| Compound | Space group | System | Functional | Remark | Result |
|---|---|---|---|---|---|
| monoclinic TaScO4 | C2/m, no. 12 | (0 0 1)-oriented surface, slab thickness = 13.0 Å | PBE | doubtful: it includes the strain energy of another functional's geometry | surface energy per unit area 0.49 J/m² |
| monoclinic AlInO3 | C2/m, no. 12 | (0 0 1)-oriented surface, slab thickness = 5.9 Å | PBE+D3(BJ) | - | ionization energy 6.44 eV |
| orthorhombic GaTlAu | Imma, no. 74 | - | PET-OMAD-S (machine-learned potential) | - | Voigt–Reuss–Hill shear modulus 12.14 GPa; Hill Young's modulus EH 34.35 GPa; maximum zone-centre vibrational frequency of the computational cell 171.1 cm^-1; Poisson's ratio (Hill) 0.415; isotropic aggregate VP 2.576 km/s; S-wave velocity of the polycrystalline material 0.981 km/s |
| AlAs | - | (001)-oriented slab, thickness ≈ 8 Å, B substituted for the outermost Al | PW91 | - | work function 5.42 eV |
| vulcanite (CuTe) | Pmmn | sheet, 2 layers | LDA | - | density of electronic states g(E) within roughly 0.2 eV on either side of the Fermi level 0.338 states/eV per atom |
| rhombohedral AlCuTe2 | R-3m, no. 166 | Cd atom occupying a Cu lattice site (CdCu), site fraction 1/7 | PBEsol | doubtful | density of electronic states g(E) within roughly 0.4 eV on either side of the Fermi level 0.349 states/eV per atom |
| monoclinic TiGe2O6 | C2, no. 5 | (0 0 1)-oriented surface, slab thickness = 17.3 Å | PBEsol | - | calculated bandgap energy 3.95 eV |
| cubic Tl2Y6SiC | Fm-3m, no. 225 | - | PET-MAD-S 1.6 (machine-learned potential) | - | K0 69 GPa |
| monoclinic HgCdTeSe | Pm, no. 6 | - | PBE | doubtful: it includes the strain energy of another functional's geometry | E_mix (ref. CdHgTe2 and CdHgSe2, both P3m1) 7.852 meV per atom |
| PbSe | - | sheet | PBEsol | - | electron band mass 0.11 mₑ |
| orthorhombic SiC | Imm2, no. 44 | neutral C vacancy (VC) (site 3 of 3), supercell of 30 atoms | PBE | - | density of electronic states g(E) within roughly 0.4 eV on either side of the Fermi level 0.130 states/eV per atom |
| orthorhombic NbTaCN | Pmm2, no. 25 | Pb atom occupying a Nb lattice site (PbNb), site fraction 1/8 | PBE | - | substitutional energy 5.36 eV |